First-principles data

## wurtzite aluminum nitride, Ge_Al-Mg_Al complex, charge +1, spin 1/2, about Cs symmetry, nucleus: Al with 4 N at 1.87 to 1.91 Å, 1.91 Å from the atom with the most spin
HSE results
remark: the isotropic part lacks core polarization
a_iso(²⁷Al): -26.9 MHz
²⁷Al anisotropic hyperfine constant b (A∥ = a + 2b): 1.16 MHz

## the aqueous oxidation of the Ga-P bond of Ga(OH)2(H2O)-PH2 (a cluster model of GaP) by H2O2, no further explicit waters, etchant at 1 mol/L, multistep oxidation
LC-ωPBE-D3(BJ)/SMD//B3LYP-D4 results
remark: this method missed its lab check; includes the metal's uptake of water; the metal may hold too few waters
Gibbs energy change ΔG for forming the prereaction complex from the separated reactants at 25 °C: 8.9 kJ mol⁻¹
Gibbs energy of the first transition state relative to the separated reactants (Ga-O forms, Ga-O breaks and H transfer, 25 °C): 67.3 kJ/mol
Gibbs energy change at 25 °C from the separated reactants to the first intermediate (bond uncleaved, metal bearing a new group other than water): 13.6 kJ mol⁻¹
Gibbs free energy of TS2 (3 H transfers) relative to the separated reactants at 25 °C: 80.2 kJ mol⁻¹
Gibbs free energy of the second intermediate (bond intact, new non-water ligand on the metal) relative to the separated reactants at 25 °C: 17.8 kJ mol⁻¹
Gibbs energy of the third transition state relative to the separated reactants (P-O forming, Ga-P breaking, O-O breaking and H transfer, 25 °C): 117.0 kJ mol⁻¹

## WC (tungsten carbide) (P-6m2), random substitution of tungsten by tantalum, 11.8 per 100 lattice sites, or 24% of the W sites
r2SCAN on PBEsol geometries results
electronic density of states at the Fermi energy, N(E_F): 0.34 states/(eV atom)

## HfO2 (hafnium oxide) (Pca21), C_O-Y_Hf complex, in its lowest form at each charge
DD-r2SCAN results
remark: not checked against measurements
relaxation volume in charge state 0: 9.6 Å^3

## a-SiBCN containing 8 at.% H (Si28B24N54C8H10 cell), reaction Si-N + HBr → Si-Br + H-N of one molecule with one Si-N bond, at one 1.76 Å bond picked for a low transition state, with the attacked Si bonded to 4 N, and the leaving N to 1 H and 2 Si at angles of 123° and 123° to the bond
PBE0-D3(BJ) on r2SCAN+rVV10 geometries results
remark: the glass is a bond-switching model; this glass's gap and easiest reactions may be those of defects
calculated E_LUMO − E_HOMO at Γ for the starting cell without the molecule: 4.30 eV

## adsorbate-free Co(0001), O atom (bonded to Mo, and to 3 Co of the surface) of intact adsorbed MoOCl4, coverage 1.19 per nm²
r2SCAN on r2SCAN+rVV10 geometries results
remark: at best metastable, as a reacted form is lower
initial-state Bader charge of O (no core hole): -1.04 e
O Bader charge (core-hole state, incl. hole charge): -0.73 e
ΔN_Bader of the adsorbate (core-hole state minus ground state, overestimates charge transfer): 0.79

## Ti5Si3 (pentatitanium trisilicide) (P63/mcm), Cr impurity, rich limits set by the pure elements or spontaneous vacancies, ignoring other compounds
optB86b-vdW on r2SCAN geometries results
remark: the same calculation in r2SCAN missed its lab check
Q (V_Ti mechanism, equilibrium, Ti-rich, from the most stable site): 5.81 eV
Q (V_Ti mechanism, equilibrium, Si-rich, from the most stable site): 4.57 eV

## SiH3N(CH3)2* dissociation into SiH2N(CH3)2* and H* on the Si-terminated (112) surface of tetragonal MoSi2 with 5.6 preadsorbed I atoms per nm², 1.24 nm² cell
harmonic transition-state theory on optB88-vdW//rev-vdW-DF2 results
remark: the same calculation in rev-vdW-DF2 missed its lab check on clean surfaces' barriers; the surface itself rearranges; the layer rearranges into a higher form than its reference, and a lower one may exist; the search may have missed a lower arrangement of the layer; may be too fast, as any rise to the separated fragments isn't counted
log10 of the forward rate constant in s⁻¹ at 200 °C: 6.8
log10 of the forward rate constant in s⁻¹ at 300 °C: 7.8
log10 of the forward rate constant in s⁻¹ at 400 °C: 8.5

## cassiterite (tin dioxide), oxygen monovacancy (V_O), neutral
PBEsol (partly with r2SCAN force constants) + T-matrix results
remark: not checked against measurements; a lower structure may have been missed; this charge state may not be the stable one
lowest resonance frequency in phonon scattering from the phase shifts, including broad resonances: 1.8 THz

## gas-phase dissociative ionization e⁻ + InCpCl2 → InCpCl⁺ (rearranged) + Cl + 2 e⁻
CCSD(T)//ωB97X-D3(BJ) results
remark: not checked against measurements
thermodynamic energy threshold E_thr at 0 K: 10.40 eV

## Ge(100)-(2×1) with each dimer capped by two Cl, one per atom, plus 18.8 adsorbed O per nm², 1.28 nm² cell
rev-vdW-DF2//r2SCAN+rVV10 results
remark: a rebuilt layer, which a real surface needn't reach; r2SCAN+rVV10 missed its lab check on level shifts
change in the vacuum level from the unmodified surface, with potentials aligned deep in the slab: -0.16 eV

## adsorbate-free Ta(110), Cl atom (in Cl3Hf; bonded to Hf, and to 3 Ta of the surface; one of 2 alike) of the adsorbed product of the step HfCl4 → HfCl3* + Cl*, coverage 0.81 per nm²
RPBE ΔSCF on r2SCAN+rVV10 geometries results
remark: not checked against measurements; the product may have lower forms
Cl 2p3/2 BE shift (after adding the work function of the surface without adsorbates, reference: Cl attached to Hf in HfCl4 vapor): -1.09 eV

## a shorted capacitor of polar (Pca21) ZrO2 (001) between Zr(0001) electrodes, 8 cation planes thick, hcp Zr strained to fit the film, abrupt single-domain model, polarization counted from cubic fluorite
RPBE on r2SCAN+rVV10 geometries results
remark: the same calculation in r2SCAN+rVV10 missed its lab check; the electrode is strained by up to 6.2%; an electrode reconstructed; includes any change in the interface's bonding
Φ_n(P away from electrode) − Φ_n(P toward electrode): 0.15 eV

## Ru (ruthenium) (P63/mmc), random substitution of ruthenium by titanium, 3.1 per 100 lattice sites
r2SCAN on PBEsol geometries results
electronic density of states at the Fermi energy, N(E_F): 0.76 states/(eV atom)

## Si(100)-2×1 fully covered by Br-Si-Si-Br dimers, one impact of a neutral 50 eV Ar atom, incident along the normal, on a line that passes 0.93 Å from Br 2.1 Å above the top and 0.70 Å from Si at the top, slab at 0 K, depths below the host's highest atom, negative above it
r2SCAN molecular dynamics results
remark: one trajectory, not a mean
potential energy gain after 24.2 fs: 14.16 eV
potential energy gain after 30.1 fs: 3.24 eV
potential energy gain after 47.4 fs: 10.81 eV
potential energy gain after 105.5 fs: 24.69 eV
potential energy gain after 183.4 fs: 29.61 eV
potential energy gain after 255.1 fs: 24.68 eV

## Zn-substituted 4H-SiC (P63mc, 2.78% of Si atoms replaced, dopant density 1.3×10²¹ cm⁻³), periodic array of neutral dopants, site beside 4 C (hexagonal), at the undoped r2SCAN lattice, a competing form, moved to the site beside 4 C (quasi-cubic), site symmetry 3m
r²SCAN results
remark: not checked against measurements
energy relative to the preferred configuration with 3m site symmetry: 0.05 eV
average distance from Zn to its nearest neighbors: 2.034 angstrom
shortest distance from Zn to an atom in its first coordination shell: 1.987 angstrom
max. Zn NN distance: 2.049 angstrom
off-centre displacement of zinc: 0.05 angstrom
magnetic moment per dopant atom: 0.12 Bohr magnetons

## α-cristobalite SiO2(101) surface with 4.9 single silanol groups per nm², band of the Si-O stretch of OH bonded to Si (mixed with the motion of the slab's own bonds; the higher in wavenumber of 2 such; one mode per cell) at the reacting site after the step O-HfCl3* + H2O2 → O-HfCl2(OOH)* + HCl (earlier: HfCl4 binds at O-H and loses Cl as HCl), 1.6 nm² cell
rev-vdW-DF2 results
remark: not checked against measurements; the product may have lower forms
infrared band strength per cell for out-of-plane polarisation: 3.2 km/mol

## transition state of the gas-phase oxygen transfer TaHCp2 + N2O → TaH(O)Cp2 + N2, triplet path
ωB97X-D3(BJ) results
d(N–O) of the breaking bond: 1.31 angstrom
bond order (Mayer) of the N–O bond undergoing cleavage: 1.14
Ta-O distance (forming bond): 2.49 angstrom
MBO of the forming Ta–O bond: 0.38

## vacuum-separated ZrO2 (001) slab containing 6 cation planes and constructed from the non-centrosymmetric orthorhombic structure (space group Pca2_1), polar axis c, 1×2 cell, with 2 × (OH⁻ added on the positive face and H⁺ added on the negative face), doped with 1 Ca for Zr and 1 O vacancy per 53 Å² cell, dopants in the outermost cation layer at the polarization's negative face
r2SCAN on r2SCAN+rVV10 geometries results
remark: not checked against measurements; includes a lasting rearrangement of the host
solution energy per calcium atom from rock-salt CaO, releasing monoclinic ZrO2: -0.823 eV per Ca

## wurtzite ZnO (P63mc), Ag on Zn's site next to N on O's site, charge +2, spin 1, about Cs symmetry, nucleus: Zn with 4 O at 1.92 to 2.11 Å, 2.89 Å from the atom with the most spin, mean of 2 alike
DD-PBE0 on HSE06 geometries results
quadrupole coupling constant of ⁶⁷Zn: 40.8 MHz
atomic spin population (Voronoi partitioning): 0.014 electrons

## single Sr atom on free-standing monolayer 1H-MoSe2 with a V_MoSe3 vacancy complex (one Mo and three neighbouring Se, cut from the upper face)
rev-vdW-DF2 on r2SCAN+rVV10 geometries results
remark: the same calculation in r2SCAN+rVV10 missed its lab check
binding strength at the deepest site, measured from the isolated atom (positive if bound): 3.78 eV
energy of the transition state for crossing the sheet, with the free atom as zero: -2.21 eV
energy change from an adatom on the pristine sheet to the most stable site: -2.78 eV
relative energy of the pass-through transition state (zero: adatom on pristine sheet): -1.21 eV

## TiTaN2 (I41/amd), In_Ti, an ordered alloy
r²SCAN results
remark: not checked against measurements
defect formation energy of dissolved In, chemical potentials fixed by bulk In and bulk Ti: 5.43 eV

## a-InGaO (In:Ga = 2:1), In atom (bonded to 6 O; 3.35 Å from the defect) at an O vacancy (charge 0; the missing O was bonded to 3 In; nearest metals In at 1.7 Å, In at 2.0 Å, In at 2.2 Å, In at 3.2 Å and In at 3.3 Å)
LAK on r2SCAN geometries results
remark: such values missed their lab check, which had only other elements; a learned potential made the glass
¹¹⁵In NMR quadrupolar coupling parameter C_Q: 215 MHz

## 2H-molybdenum disulfide (P63/mmc), F_S-O_S complex, 2H polytype, at the measured lattice, charge +1, C3v symmetry, local vibrational mode: the 2nd highest of 3, 2-fold degenerate
r²SCAN results
isotopic shift in harmonic frequency when the defect's ¹⁶O is replaced by ¹⁸O: -25.6 1/cm

## polar orthorhombic (Pca21) HfO2 with Ce on 12.5% of the cation sites, clamped to the polar phase's (111) plane at 0% biaxial strain, in its own lowest orientation, one quasi-random Hf28Ce4O64 cell
DFT-LDA results
remark: not checked against measurements
calculated energy gap (counting any defect levels): 2.07 eV

## Na_1 on clean InAs(110)
rev-vdW-DF2 results
remark: the same calculation in r2SCAN+rVV10 missed its lab check on metal adatoms
E_b of the adatom relative to the free atom (negative = bound): -1.469 eV

## CH2C(CH)CH2 on the mixed hafnium/nitrogen-terminated HfN (100) surface
rev-vdW-DF2 results
total net Bader charge summed over the adsorbate atoms: -1.57 e
change in work function due to adsorption of one adsorbate per 1.03 nm²: 0.62 eV
upper end of the adsorbate's harmonic vibrational spectrum: 3033 1/cm

## the sublimation 1/2 Os2(C5H4Me)2(CO)4(s) → OsC8H7O2(g), molecular crystal, space group P21/c, 2 formula units per primitive cell, hypothetical packing copied from the Ru analogue
r2SCAN+rVV10//rev-vdW-DF2 results
remark: the same calculation in rev-vdW-DF2 missed its lab check on differences between like compounds
sublimation energy excluding zero-point and thermal contributions: 208.9 kJ mol⁻¹
ΔH_subl at T = 298 K: 203.6 kJ mol⁻¹

## GaP (gallium phosphide) (F-43m), silicon on the gallium sublattice at the P-core 90° Shockley partial dislocation, Burgers vector 1/6⟨112⟩, line along ⟨110⟩, glide plane (111), core structure: glide set, with the double-period reconstruction, one defect per 15.4 Å of line
HSE06 on r2SCAN geometries results
remark: the same calculation in r2SCAN missed its lab check in Si; includes the potential of a charged line, which depends on the cell
E_b to the dislocation (E_b > 0 attractive), E_F at midgap, q_core = -1, q_bulk = +1: 0.17 eV
E_b to the dislocation (q = +1, E_b > 0 attractive): 0.06 eV

## β-gallium oxide (C2/m), Sr_Ga, on the Ga site with 6 O neighbours at a mean 2.00 Å, net spin 1 μB at charge 0 and 0 μB at charge -1
HISS results
remark: the same atoms are lower as another defect; the host also self-traps holes; such barriers missed their lab check, and real ones can be far lower
hole capture barrier from Marcus theory (initial charge state -1): 0.00 eV

## SiH(CH3)2(OCH3) + CH3OH → SiH(CH3)(OCH3)2 + CH4 (gas-phase protonolysis)
transition-state theory with Eckart tunneling on CCSD(T)//ωB97X-D3(BJ) results
remark: the same calculation in ωB97M-V missed its lab check on rates
log10(k_∞/cm³ molecule⁻¹ s⁻¹) at 100 °C: -37.3
log10(k_∞/cm³ molecule⁻¹ s⁻¹) at 200 °C: -32.6
log10(k_∞/cm³ molecule⁻¹ s⁻¹) at 300 °C: -29.5
log10(k_∞/cm³ molecule⁻¹ s⁻¹) at 400 °C: -27.3

## sapphire (alumina), Si_i, charge +2, no free-carrier scattering, averaged over directions
PBEsol (partly with r2SCAN force constants) + T-matrix and Boltzmann transport results
remark: the same calculation in r2SCAN missed its lab check on dopants that give free carriers; the defect's scattering is probably a little low
lattice thermal conductivity (LTC) with 1 × 10^17 defects/cm^3 at room temperature: 36.4 W/m·K
κ_L at room temperature with 1 × 10¹⁸ defects/cm³: 36.2 W/m·K
κ_ph (T = 300 K, n_def = 1 × 10¹⁹ cm⁻³): 34.0 W/m·K
k_ph (300 K, defect conc. 1e20 cm⁻³): 23.8 W/m·K
κ_ph (T = 300 K, n_def = 1 × 10²¹ cm⁻³): 11.1 W/m·K